DFT results

We ran HSE06 on the (010) surface plane of triclinic TaNb3Mo (P-1) (10.3-Å-thick slab) and found that its work function Φ is 3.69 eV.
We ran AM05 on orthorhombic LaPdSi (Fdd2) and found that its calculated VBM–CBM gap is 0.00 eV.
We ran r2SCAN on tetragonal Ag2In5 (I4/mmm) (remark: doubtful: the k-mesh, or the interpolation on it, may be too coarse) and found that its cell parameter a is 3.188 Å and its unit-cell edge length c is 32.07 Å.
We ran r2SCAN+D3(BJ) on a Ge dopant on a Ga site in tetragonal MgGa2SnAs4 (I-42m) (sublattice concentration 1/8) and found that its calculated largest gap near EF is 0.485 eV and its calculated ε(lowest unoccupied) − ε(highest occupied) is 0.000 eV.
When a Te dopant on a Ga site (site 1 of 2) in hexagonal gallium sesquisulfide (P61) (sublattice concentration 1/12) is calculated with PET-OMat-S (machine-learned potential), the substitution energy E_sub is 2.77 eV.
We ran HSE06+SOC on rhombohedral GaAlS3 (R32) and found that its calculated largest gap near EF is 2.329 eV and its calculated ε(lowest unoccupied) − ε(highest occupied) is 2.329 eV.
When the (11-20) surface plane of rhombohedral Mn2Fe4Ni (R-3m) (4.8-Å-thick slab) is calculated with MEAM (force field), the E_surf is 2.04 J m-2.
When neutral Ag on the Ca site (site 1 of 2) in monoclinic Ca2YAgSe4 (P2/m) (32-atom host supercell, chemical potentials taken from the elemental phases) is calculated with AM05 (remark: doubtful: it includes the strain energy of another functional's geometry), the formation energy is 4.61 eV.
When cubic LaCrF6 (Fm-3m) is calculated with HSE06, the ΔHf is -3.68 eV atom⁻¹.
When a Bi dopant on an In site in rock-salt indium monotelluride (sublattice concentration 1/16) is calculated with HSE06, the DOS within ~0.4 eV of EF is 0.405 states/eV per atom.
We ran PBEsol+DMFT on the (111) surface of Mn8N (Fm-3m) (12.4 Å film) and found that its largest long-lived d-shell local moment in the paramagnetic state is 2.936 μ_B and its highest instantaneous on-site magnetic moment of the d electrons is 3.300 μ_B.
We ran GAM on the (10-11) surface plane of rhombohedral Pt2PdSi4 (R-3m) (9.9-Å-thick slab) (remark: doubtful: it includes the strain energy of another functional's geometry) and found that its E_surf is 0.74 J m-2.
We ran PBEsol on a neutral vacant Co site (site 2 of 3) in hexagonal TiWCo4 (P-6m2) (36-atom simulation cell) and found that its mean radial shift ⟨Δr⟩ of the defect's first neighbours (negative if inward) is -0.126 Å and its largest atomic shift in the host crystal is 0.180 Å.
We ran PBEsol on a Sb dopant on a Bi site in tetragonal YZrBi (I4/mmm) (sublattice concentration 1/10) and found that its substitution energy E_sub is -0.73 eV.
When CaYAu2Ga4 (Amm2) is calculated with OFR2, the DOS within ~0.4 eV of EF is 0.280 states/eV per atom.
When the (001) surface plane of monoclinic Tl2ReCl2Br4 (C2/m) (17.7-Å-thick slab) is calculated with optB88-vdW (remark: not the ground state), the IP is 5.54 eV.